With DFT (PBEsol), we obtain for Fe3Ag5CoNi in Pm a crystal density of 9.806 g/cm^3, a mean distance to the closest neighbouring atom of 2.613 Å, a cell parameter a of 5.919 Å, a b lattice parameter of 3.960 Å, a c-axis length of 5.956 Å and a lattice parameter β (conventional cell) of 90.05 degrees.

With rev-vdW-DF2, we obtain for SnVMoS6 in P3m1 (at 3 GPa) a total magnetic moment per atom of 0.11 μB/atom.